Simulation summary

At the ωB97M-V/C-PCM//B3LYP-D4 level, the aqueous cleavage of the Al-O bond of AlF2(H2O)-OAl(OH)2(H2O) (a cluster model of Al2O3) by F⁻ (3 further explicit waters, etchant at 1 mol/L, a path on which the metal first binds the new group) (remark: this method missed its lab check; includes the metal's uptake of water; the metal may hold too few waters; forms with a further bridge, which can be much lower, were left out) shows a Gibbs free energy of the reactant complex relative to the separated reactants at 25 °C of -48.7 kJ/mol and a product-complex free energy at 25 °C, referenced to the free reactants of -61.8 kJ/mol.